First-principles data

We ran hybrid DFT (HSE06) on HfSiC2 (P6_3mc, No. 186) and found that its calculated band-gap energy is 1.69 eV.
We ran GW (G0W0@LDA) on ScGaAlN3 (P3m1) and found that its calculated band-gap energy is 3.71 eV.
We ran WC on SrGaSnH (P3m1) (on the lattice of SrGaGeH) (remark: doubtful: the gap is so narrow that the bands may be crossed or inverted) and found that its calculated band-gap energy is 0.05 eV.
We ran PBE0@PBE on a 2D sheet of InS and found that its calculated band-gap energy is 3.46 eV.